{"formula": "monoclinic hafnium oxide", "sg": "P2₁/c", "case": "F–N defect pair (F_O–Nᵢ)", "xc": "HSE", "remark": "F_O–N_i(-2) can rearrange into a lower defect; F_O–N_i can rearrange into a lower defect; N_i(-3) can rearrange into a lower defect; the host may rearrange around N_i(-3); N_i can rearrange into a lower defect", "binding energy of the complex (energy cost of separating the pair) for EF at the CBM [eV]": 1.29}